Mo((CH3)3CN)2(NH) adsorbed on Mo/N-terminated β-Mo2N(001)
functional: rev-vdW-DF2
minimum adsorbate–surface Mo–N distance: 2.03 Å
shortest molybdenum-molybdenum bond from adsorbate to surface: 2.60 Å
minimum adsorbate–surface N–Mo distance: 1.99 Å
C–C bond length in the adsorbate: 1.54 Å
longest Mo–N bond in the adsorbed species: 2.05 Å
carbon–nitrogen bond length in the adsorbate: 1.46 Å